With PET-OMat-S (machine-learned potential), we obtain for AgNiMn2Sb2 [R3m] a bulk modulus of 84 GPa.